Mn6RuPd [Pm-3, No. 200] | OFR2 (remark: not the ground state; doubtful) | net magnetic moment μ 2.64 μ_B/atom
Cu2NiSnO4 [P2/m, No. 10], spins parallel | HSEsol | net magnetic moment μ 0.25 μ_B/atom
Cs2Li2RhO4 [Immm, No. 71] | SCAN+rVV10 | net magnetic moment μ 0.11 μ_B/atom
LiRuC2O6 [R-3] | rMS-RPBEl | net magnetic moment μ 0.10 μ_B/atom
RhCo3 [P-6m2, No. 187], on the lattice of FeCo3 | MVS | net magnetic moment μ 1.48 μ_B/atom
Mg2MoInO6 [R3], +2% biaxial strain in the (0001) plane, other dimensions held | r²SCAN | net magnetic moment μ 0.10 μ_B/atom
beta-O [R-3m, No. 166], at 0.5 GPa | TPSSh | net magnetic moment μ 1.00 μ_B/atom
Sr3Ru2O7 [I4/mmm, No. 139], +5.4% shear strain between [110] and [001] | r²SCAN | net magnetic moment μ 0.34 μ_B/atom